formula & symmetry & system & theory & result \\
\hline
monoclinic WP$_2$ & - & $\mathrm{Sb_{W}}$ defect, 1 out of 12 & DFT (PBEsol) & density of states within about 0.4 eV of the Fermi energy 0.349 states/eV per atom \\
Ni$_{10}$LaSr & Pmmm & Al at the Ni position (site 3 of 5), on 1 of 20 sublattice sites & DFT (r2SCAN) & density of states within about 0.4 eV of the Fermi energy 0.887 states/eV per atom; spin polarisation of the electronic states near the Fermi level -52.11 %; net spin magnetic moment per cell 6.674 μB; highest spin moment of any atom 0.535 μB \\
SrCuGe & P4/nmm, no. 129 & neutral $\mathrm{Ge_{i}}$ defect, 24-atom supercell & hybrid DFT (HSE06) & density of states within about 0.4 eV of the Fermi energy 0.318 states/eV per atom \\
Cu4SnSb & F-43m & neutral Sb-on-Cu antisite, 24-atom cell & DFT (r2SCAN) & density of states within about 0.4 eV of the Fermi energy 0.336 states/eV per atom \\
Hf6NbC7 & R-3m & - & DFT (PBEsol) & density of states within about 0.4 eV of the Fermi energy 0.202 states/eV per atom \\
ScCuIn & P6$_3$/mmc, no. 194 & neutral $\mathrm{Sc_{i}}$ defect, 36-atom supercell & HSE12 & density of states within about 0.4 eV of the Fermi energy 0.427 states/eV per atom \\
Y$_2$RhGa$_3$ & P6$_3$/mmc, no. 194 & - & hybrid DFT (HSE06) & density of states within about 0.4 eV of the Fermi energy 0.427 states/eV per atom \\
D022 VAl$_3$ & - & $\mathrm{Ti_{Al}}$ defect (site 2 of 2), 1 out of 27 & hybrid DFT (HSE06) & density of states within about 0.4 eV of the Fermi energy 0.150 states/eV per atom \\